Compound	Space group	Case	Functional	Result
CuKCl2	R-3m	+1% biaxial strain in the (0001) plane	PBEsol	energy relative to the unstrained cell 0.093 meV/atom; mean in-plane stress, positive in tension 0.089 GPa
silicon(IV) oxide	C2221	+1.2% shear strain between [100] and [010]	optB88-vdW	energy relative to the unstrained cell -0.152 meV/atom; shear stress 0.255 GPa
Be4SO3	Amm2	+1% biaxial strain in the (001) plane	optB86b-vdW	energy relative to the unstrained cell 1.619 meV/atom; mean in-plane stress, positive in tension 3.110 GPa
4H-stannic sulfide	-	+2% biaxial strain in the (0001) plane, other dimensions held	PET-MAD-S 1.6+D3(BJ) (machine-learned potential)	energy relative to the unstrained cell 9.657 meV/atom; mean in-plane stress, positive in tension 3.238 GPa
Ga3AlRb4Si2Ge2	Imm2	+1.6% uniaxial strain along [001]	r2SCAN	energy relative to the unstrained cell 2.270 meV/atom; uniaxial stress, positive in tension 1.508 GPa
AlLuMgO4	Imma	+2% uniaxial strain along [010], other dimensions held	PET-MAD-S 1.6 (machine-learned potential)	energy relative to the unstrained cell 3.478 meV/atom; uniaxial stress, positive in tension 4.806 GPa
Pt2PdZrSc2	C2/c	-1% biaxial strain in the (001) plane	SevenNet-0 (machine-learned potential)	energy relative to the unstrained cell 1.839 meV/atom; mean in-plane stress, positive in tension -1.538 GPa
anatase-type TaNO	-	-1.5% biaxial strain in the (001) plane	PET-OMAD-S (machine-learned potential)	energy relative to the unstrained cell 6.189 meV/atom; mean in-plane stress, positive in tension -5.008 GPa
CuNiSr2Sb2	P-6m2	+2.4% biaxial strain in the (0001) plane, other dimensions held	MACE-MPA-0 (machine-learned potential)	energy relative to the unstrained cell 12.99 meV/atom; mean in-plane stress, positive in tension 3.209 GPa
Al4P2AsSb	Amm2	+1.5% biaxial strain in the (001) plane, other dimensions held	GFN1-xTB (tight binding)	energy relative to the unstrained cell 4.644 meV/atom; mean in-plane stress, positive in tension 2.157 GPa
magnesium telluride	F-43m	+2% uniaxial strain along [110], other dimensions held	PBEsol	energy relative to the unstrained cell 2.210 meV/atom; uniaxial stress, positive in tension 1.072 GPa
ZnHg2Be3S6	P3m1	-3.6% biaxial strain in the (0001) plane	PET-OMat-S (machine-learned potential)	energy relative to the unstrained cell 19.13 meV/atom; mean in-plane stress, positive in tension -4.610 GPa
La3CdO	Pm-3m	-1% uniaxial strain along [110]	r2SCAN+D3(BJ)	energy relative to the unstrained cell 0.818 meV/atom; uniaxial stress, positive in tension -0.995 GPa
HgZn4Se2Te3	R3m	+2.4% uniaxial strain along [11-20]	PET-OMat-S+D3(BJ) (machine-learned potential)	energy relative to the unstrained cell 2.358 meV/atom; uniaxial stress, positive in tension 1.148 GPa
NaAgLiSb	P63mc	+1% biaxial strain in the (0001) plane	vdW-DF3-opt1	energy relative to the unstrained cell 1.072 meV/atom; mean in-plane stress, positive in tension 0.881 GPa
barium carbodiimide	R-3m	-0.5% biaxial strain in the (0001) plane	PBEsol	energy relative to the unstrained cell 0.289 meV/atom; mean in-plane stress, positive in tension -0.365 GPa
Ga2Na2O2SSe	Pm	+2% biaxial strain in the (001) plane	MACE-MPA-0 (machine-learned potential)	energy relative to the unstrained cell 4.117 meV/atom; mean in-plane stress, positive in tension 1.628 GPa
WCs2O2S2	C2/c	-2.25% biaxial strain in the (001) plane	r2SCAN+rVV10+SOC	energy relative to the unstrained cell 4.304 meV/atom; mean in-plane stress, positive in tension -1.149 GPa
BiSbOS2	P4/nmm	-1.5% biaxial strain in the (001) plane	r2SCAN+D3(BJ)	energy relative to the unstrained cell 6.252 meV/atom; mean in-plane stress, positive in tension -3.298 GPa
Al3GaBAs5	R3m	-0.75% biaxial strain in the (0001) plane	r2SCAN	energy relative to the unstrained cell 1.312 meV/atom; mean in-plane stress, positive in tension -1.344 GPa
CsRb2KH4	P4/mmm	-4.5% biaxial strain in the (001) plane	PBEsol	energy relative to the unstrained cell 12.23 meV/atom; mean in-plane stress, positive in tension -1.830 GPa
Sn4SSe3	R-3m	-3.6% uniaxial strain along [1-100]	r2SCAN	energy relative to the unstrained cell 6.623 meV/atom; uniaxial stress, positive in tension -2.109 GPa
AlInPAs	R3m	+3% biaxial strain in the (0001) plane	r2SCAN	energy relative to the unstrained cell 20.27 meV/atom; mean in-plane stress, positive in tension 4.287 GPa
Sc3S2	R-3m	+4.5% shear strain between [11-20] and [0001]	PET-OMat-S (machine-learned potential)	energy relative to the unstrained cell 6.333 meV/atom; shear stress 2.259 GPa
γ-Si3N4	Fd-3m	+3% biaxial strain in the (111) plane, other dimensions held	MACE-MPA-0 (machine-learned potential)	energy relative to the unstrained cell 40.04 meV/atom; mean in-plane stress, positive in tension 23.19 GPa
GaBP2	P-4m2	+1.6% uniaxial strain along [100]	LDA	energy relative to the unstrained cell 2.484 meV/atom; uniaxial stress, positive in tension 3.245 GPa
AlIn2ScN4	Cmmm	-3% uniaxial strain along [001]	LDA	energy relative to the unstrained cell 11.59 meV/atom; uniaxial stress, positive in tension -11.30 GPa
Be2LiNaSb2	P-3m1	+1.2% uniaxial strain along [11-20]	PET-OMAD-S (machine-learned potential)	energy relative to the unstrained cell 0.760 meV/atom; uniaxial stress, positive in tension 1.021 GPa
Hg3Cd3Se5Te	P3m1	-1.5% biaxial strain in the (10-10) plane	N12	energy relative to the unstrained cell 2.936 meV/atom; mean in-plane stress, positive in tension -0.982 GPa
CuPN2	I-42d	-2.4% biaxial strain in the (110) plane	r2SCAN-L	energy relative to the unstrained cell 15.14 meV/atom; mean in-plane stress, positive in tension -10.30 GPa
CoAsO4	C2/m	+1.2% biaxial strain in the (100) plane	r2SCAN+rVV10	energy relative to the unstrained cell 4.893 meV/atom; mean in-plane stress, positive in tension 6.293 GPa
Ag2PtNiO4	P2/m	+3% uniaxial strain along [010]	BEEF-vdW	energy relative to the unstrained cell 6.470 meV/atom; uniaxial stress, positive in tension 5.210 GPa